formula  space group  case  method  remark  isotropic ⁸⁹Y hyperfine coupling a [MHz]  axial ⁸⁹Y hyperfine coupling b (A∥ = a + 2b) [MHz]
HfO2  Pca21  C on O's site next to Y on Hf's site, charge 0, spin 1/2, on the O site with 4 Hf at a mean 2.18 Å, about C1 symmetry, nucleus: Y with 7 O at 2.16 to 3.00 Å and 1 C at 2.59 Å, part of the defect, 2.59 Å from the atom with the most spin  DD-PBE0 on HSE06 geometries  the electron may be partly the host's own; the isotropic part lacks core polarization  -10.5  -2.89